Calculated properties

hexagonal ZrVS4 in P-6m2 (-1% (0001) biaxial strain) was studied in LDA, where its electronic density of states near the Fermi level (within about 0.2 eV) equals 0.480 states/eV per atom, its spin polarization around the Fermi energy equals -35.94 % and its largest local magnetic moment (spin contribution) equals 0.457 μ_B.
Within PBEsol, ZrHf3O8 in C222 (+2% biaxial strain in the (010) plane) is found to have an a-axis lattice constant of 5.741 Å, a b of 10.26 Å, a unit-cell parameter c of 5.741 Å, a ρ of 7.411 g/cm^3, an average nearest-neighbor distance of 2.077 Å and a shortest O–neighbor distance in the first coordination shell of 2.073 Å.
Within PBE, a 2D sheet of ordered Sc2S1.5Se1.5 is found to have an EA of 4.94 eV.
Within PBEsol, monoclinic TaWS2Se2 in Pm is found to have a calculated energy gap of 0.00 eV.